With SevenNet-0 (machine-learned potential), we obtain for BaHSeI (space group P63mc, No. 186) a wavenumber of the lowest-lying optical phonon at the Brillouin zone centre (negative if imaginary) of 17.24 cm-1.
Calculations on C4H7BrINS2 (space group Cc, No. 9) (at 6 GPa) with PET-OMAD-S+D3(BJ) (machine-learned potential) yield a wavenumber of the lowest-lying optical phonon at the Brillouin zone centre (negative if imaginary) of 13.73 cm-1.
With MACE-MPA-0 (machine-learned potential), we obtain for Ca5Cd4Sn (space group P4/mmm, No. 123) a wavenumber of the lowest-lying optical phonon at the Brillouin zone centre (negative if imaginary) of 39.20 cm-1.
Calculations on MgZnSe2 (space group P-6m2, No. 187) (uniaxial strain ∥ [0001]: +3%, transverse dimensions constant) with DFT-PBEsol yield a wavenumber of the lowest-lying optical phonon at the Brillouin zone centre (negative if imaginary) of -123.8 cm-1.
Calculations on Hf2Zr4MnSn2 (space group Amm2, No. 38) with MACE-MPA-0 (machine-learned potential) (remark: doubtful: it relaxed to a cell whose proportions differ from the given one's by over 8%) yield a wavenumber of the lowest-lying optical phonon at the Brillouin zone centre (negative if imaginary) of 54.26 cm-1.
With MACE-MPA-0 (machine-learned potential), we obtain for Au6CuAl2 (space group C2/m, No. 12) a wavenumber of the lowest-lying optical phonon at the Brillouin zone centre (negative if imaginary) of 35.66 cm-1.
With DFT-HSE06, we obtain for TaVW6 (space group Cmmm, No. 65) a wavenumber of the lowest-lying optical phonon at the Brillouin zone centre (negative if imaginary) of 143.8 cm-1.
With MACE-MPA-0 (machine-learned potential), we obtain for Ni2GeSi (space group P21) a wavenumber of the lowest-lying optical phonon at the Brillouin zone centre (negative if imaginary) of 112.9 cm-1.
Calculations on Sn6Ge5Si (space group P3m1) with SevenNet-l3i5 (machine-learned potential) yield a wavenumber of the lowest-lying optical phonon at the Brillouin zone centre (negative if imaginary) of 23.41 cm-1.
Calculations on Ni8Li3ZnGe4 (space group I4/mmm, No. 139) with MACE-MPA-0 (machine-learned potential) yield a wavenumber of the lowest-lying optical phonon at the Brillouin zone centre (negative if imaginary) of 49.79 cm-1.
Calculations on Co3Ni4 (space group I4/mmm, No. 139) with PET-OMat-S (machine-learned potential) yield a wavenumber of the lowest-lying optical phonon at the Brillouin zone centre (negative if imaginary) of 95.53 cm-1.
With PET-MAD-S 1.6 (machine-learned potential), we obtain for Cu2LaYS4 (space group I-4m2, No. 119) a wavenumber of the lowest-lying optical phonon at the Brillouin zone centre (negative if imaginary) of -124.2 cm-1.
With PET-OMat-S (machine-learned potential), we obtain for Fe5Ni7 (space group C2/m) a wavenumber of the lowest-lying optical phonon at the Brillouin zone centre (negative if imaginary) of 142.4 cm-1.
With MACE-MPA-0 (machine-learned potential), we obtain for Ni4TiSi3 (space group Cmm2, No. 35) a wavenumber of the lowest-lying optical phonon at the Brillouin zone centre (negative if imaginary) of 68.16 cm-1.
With EAM (force field), we obtain for CoCu3 (space group Cmmm, No. 65) a wavenumber of the lowest-lying optical phonon at the Brillouin zone centre (negative if imaginary) of 111.0 cm-1.
With rVV10, we obtain for V2Se5 (space group Pmmn) a wavenumber of the lowest-lying optical phonon at the Brillouin zone centre (negative if imaginary) of -61.48 cm-1.
With SevenNet-l3i5 (machine-learned potential), we obtain for Ba2NiO2F2 (space group I4/mmm, No. 139) a wavenumber of the lowest-lying optical phonon at the Brillouin zone centre (negative if imaginary) of 83.83 cm-1.
Calculations on Mg2Hg3S4Se (space group I-4m2) with PET-OMat-S (machine-learned potential) yield a wavenumber of the lowest-lying optical phonon at the Brillouin zone centre (negative if imaginary) of 26.17 cm-1.
Calculations on Y2RuNiGe4 (space group Amm2, No. 38) with DFT-r2SCAN yield a wavenumber of the lowest-lying optical phonon at the Brillouin zone centre (negative if imaginary) of 40.55 cm-1.
With PET-MAD-S 1.6 (machine-learned potential), we obtain for Na4CaBi2 (space group R-3m, No. 166) a wavenumber of the lowest-lying optical phonon at the Brillouin zone centre (negative if imaginary) of 47.74 cm-1.
Calculations on Tl3SbF6 (space group R3, No. 146) with SevenNet-l3i5 (machine-learned potential) yield a wavenumber of the lowest-lying optical phonon at the Brillouin zone centre (negative if imaginary) of 36.05 cm-1.
With PET-OMat-S (machine-learned potential), we obtain for ZrTi2Ta6 (space group C2/m, No. 12) a wavenumber of the lowest-lying optical phonon at the Brillouin zone centre (negative if imaginary) of 46.59 cm-1.
Calculations on BeAg2VSe4 (space group I-4, No. 82) with MACE-MPA-0 (machine-learned potential) yield a wavenumber of the lowest-lying optical phonon at the Brillouin zone centre (negative if imaginary) of 35.38 cm-1.
With MACE-MPA-0 (machine-learned potential), we obtain for YNiAg (space group Pmma, No. 51) a wavenumber of the lowest-lying optical phonon at the Brillouin zone centre (negative if imaginary) of 34.86 cm-1.
With DFT-PBEsol, we obtain for Ga2TeS (space group P4/mmm) a wavenumber of the lowest-lying optical phonon at the Brillouin zone centre (negative if imaginary) of -126.3 cm-1.
With DFT-HSE06, we obtain for CoNiAl2 (space group P4/mmm, No. 123) a wavenumber of the lowest-lying optical phonon at the Brillouin zone centre (negative if imaginary) of 177.8 cm-1.
Calculations on Ta7Cr (space group Pmmm) with MACE-MPA-0 (machine-learned potential) yield a wavenumber of the lowest-lying optical phonon at the Brillouin zone centre (negative if imaginary) of 68.95 cm-1.
Calculations on LaAg2InO2Se2 (space group P4mm) with SevenNet-0 (machine-learned potential) yield a wavenumber of the lowest-lying optical phonon at the Brillouin zone centre (negative if imaginary) of -30.99 cm-1.
With DFT-r2SCAN, we obtain for C13H11Br2N2Sb (space group Cm) (at 2 GPa) a wavenumber of the lowest-lying optical phonon at the Brillouin zone centre (negative if imaginary) of 57.35 cm-1, a direction-averaged optical dielectric constant of 3.796 and a directionally averaged long-wavelength refractive index of 1.948.
With rVV10, we obtain for C5H6O2 (space group P21/c, No. 14) (at 1.5 GPa) (remark: doubtful: the cell isn't fully relaxed) a wavenumber of the lowest-lying optical phonon at the Brillouin zone centre (negative if imaginary) of 46.79 cm-1.
Calculations on RbMg4PAs2 (space group P4/mmm, No. 123) with DFT-r2SCAN yield a wavenumber of the lowest-lying optical phonon at the Brillouin zone centre (negative if imaginary) of 42.75 cm-1.
With PET-MAD-S 1.6 (machine-learned potential), we obtain for MgSr2PdO5 (space group Immm, No. 71) a wavenumber of the lowest-lying optical phonon at the Brillouin zone centre (negative if imaginary) of -391.0 cm-1.